DFT results

| Compound | Space group | Functional | Result |
|---|---|---|---|
| YFe2Si2 | I4/mmm | r2SCAN meta-GGA | surface energy γ of the lowest-energy face in its most stable termination 1.39 J/m^2; Φ (lowest-energy face, lowest-energy termination) 2.60 eV |
| CuAsTe | Pnma | r2SCAN meta-GGA | surface energy γ of the lowest-energy face in its most stable termination 0.33 J/m^2 |
| anti-NiAs-type NbN | - | r2SCAN meta-GGA | surface energy γ of the lowest-energy face in its most stable termination 2.15 J/m^2; Φ (lowest-energy face, lowest-energy termination) 3.06 eV |
| CaScBi | I4/mmm | r2SCAN meta-GGA | surface energy γ of the lowest-energy face in its most stable termination 0.43 J/m^2; Φ (lowest-energy face, lowest-energy termination) 2.03 eV |
| Ti8N5 | P-4m2 | r2SCAN meta-GGA | surface energy γ of the lowest-energy face in its most stable termination 1.65 J/m^2 |
| LaMnSi | P4/nmm | DFT (PBEsol) | surface energy γ of the lowest-energy face in its most stable termination 0.48 J/m^2; Φ (lowest-energy face, lowest-energy termination) 2.43 eV |
| Zr4Zn2N | Fd-3m | r2SCAN meta-GGA | surface energy γ of the lowest-energy face in its most stable termination 1.76 J/m^2; Φ (lowest-energy face, lowest-energy termination) 4.04 eV |
| CaC12 | P6/mmm | r²SCAN+rVV10 | surface energy γ of the lowest-energy face in its most stable termination 0.25 J/m^2; Φ (lowest-energy face, lowest-energy termination) 3.54 eV |
| ZrPd3In2 | P-3m1 | r²SCAN+rVV10 | surface energy γ of the lowest-energy face in its most stable termination 1.14 J/m^2; Φ (lowest-energy face, lowest-energy termination) 4.70 eV |
| Nb2Te3 | C2/m | r²SCAN+rVV10 | surface energy γ of the lowest-energy face in its most stable termination 0.25 J/m^2; Φ (lowest-energy face, lowest-energy termination) 4.73 eV |
| Sc8As3Se4 | C2/m | r2SCAN meta-GGA | surface energy γ of the lowest-energy face in its most stable termination 0.49 J/m^2; Φ (lowest-energy face, lowest-energy termination) 3.26 eV |
| Ti6Ga2O | P-3m1 | r2SCAN meta-GGA | surface energy γ of the lowest-energy face in its most stable termination 1.70 J/m^2; Φ (lowest-energy face, lowest-energy termination) 4.40 eV |
| AgPb4 | Ccce | r2SCAN meta-GGA | surface energy γ of the lowest-energy face in its most stable termination 0.25 J/m^2; Φ (lowest-energy face, lowest-energy termination) 3.75 eV |
| Ba6Bi3O2 | I4/mmm | r²SCAN+rVV10 | surface energy γ of the lowest-energy face in its most stable termination 0.32 J/m^2; Φ (lowest-energy face, lowest-energy termination) 3.30 eV |
| Y4TeS2 | R-3m | r2SCAN meta-GGA | surface energy γ of the lowest-energy face in its most stable termination 0.65 J/m^2; Φ (lowest-energy face, lowest-energy termination) 2.88 eV |
| MnRuP | Pnma | r2SCAN meta-GGA | surface energy γ of the lowest-energy face in its most stable termination 1.68 J/m^2 |